Simulation summary

| formula | case | method | remark | lowest principal static permittivity | middle principal static permittivity | highest principal static permittivity |
|---|---|---|---|---|---|---|
| Zr-substituted perovskite SrTiO3 (1 Zr on Ti sites per 4 formula units) | (110) film with in-plane lattice fixed to that of SrRuO3, P1 symmetry, a ≤ b in pseudocubic axes, single domain, fixed strain, 0 K | DFT (LDA) | the same calculation in r2SCAN+rVV10 missed its lab check; a very soft mode makes the permittivity uncertain normal to the film; for one orientation of the dopants; the cell is polar, so this may be a frozen ferroelectric's response; omits the quantum motion that keeps real SrTiO3 non-polar | 110 | 132 | 203 |
| Ba-substituted perovskite SrTiO3 (3 Ba on Sr sites per 4 formula units) | stress-free Pm cell, most stable ordering found, pseudocubic frame with a ≤ b ≤ c, single-domain state at 0 K, strain held fixed | r²SCAN+rVV10 with PBEsol's Born charges and ε∞ | this method missed its lab check; a lower form of the perovskite cell exists; functionals disagree over twofold along one direction; the cell is polar, so this may be a frozen ferroelectric's response; omits the quantum motion that keeps real SrTiO3 non-polar | 39.5 | 79.4 | 89.8 |
| a (001) superlattice of rutile TiO2 and SiO2 | 5 and 1 cation planes in turn, stress-free, space group C2/m, the ideal rutile cell's axes a ≤ b, single domain at 0 K and fixed strain | DFT-PBEsol | the same calculation in r2SCAN+rVV10 missed its lab check; undoped rutile TiO2 comes out much too soft | 69.7 | 88.3 | 150 |
| perovskite CaTiO3 with 1 Mg for Ti and 2 Ta for Ti in 8 formula units | lowest arrangement found, stress-free, space group P1, pseudocubic axes a ≤ b ≤ c, single domain at 0 K and fixed strain | r²SCAN+rVV10 with PBEsol's Born charges and ε∞ | this method missed its lab check; the cell is polar, so this may be a frozen ferroelectric's response; r2SCAN+rVV10 overestimates undoped CaTiO3's permittivity | 54.0 | 129 | 166 |
| perovskite SrTiO3 | (111) film at +0.5% biaxial strain, space group Cc, pseudocubic axes a ≤ b ≤ c, single domain at 0 K and fixed strain | DFT-PBEsol | the same calculation in r2SCAN+rVV10 missed its lab check; a very soft mode makes the permittivity uncertain normal to the film; functionals disagree over twofold along one direction; functionals disagree on how polar it is; the cell is polar, so this may be a frozen ferroelectric's response; its symmetry isn't settled; omits the quantum motion that keeps real SrTiO3 non-polar | 129 | 191 | 435 |
| rutile TiO2 with 2 Ti replaced by Y and 2 O by F in a supercell of 8 formula units | configuration: lowest energy found, geometry: stress-free, space group: P1, axes: ideal rutile with a ≤ b, single domain, 0 K, fixed strain | r²SCAN+rVV10 with PBEsol's Born charges and ε∞ | this method missed its lab check; the rutile cell is partly reconstructed; undoped rutile TiO2 comes out much too soft | 14.4 | 35.6 | 63.6 |
| anatase TiO2 with 2 In for Ti and 1 Mo for Ti in 8 formula units | lowest arrangement found, stress-free, space group P1, the ideal anatase cell's axes a ≤ b, single domain at 0 K and fixed strain | DFT (LDA) | the same calculation in r2SCAN+rVV10 missed its lab check; the cell is polar, so this may be a frozen ferroelectric's response | 18.6 | 53.0 | 72.2 |
| Hf-substituted perovskite SrTiO3 (4 Hf on Ti sites per 8 formula units) | one quasi-random cell, stress-free, space group Cc, pseudocubic axes a ≤ b ≤ c, single domain at 0 K and fixed strain | DFT-PBEsol | the same calculation in r2SCAN+rVV10 missed its lab check; the cell is polar, so this may be a frozen ferroelectric's response; omits the quantum motion that keeps real SrTiO3 non-polar | 45.7 | 55.8 | 77.8 |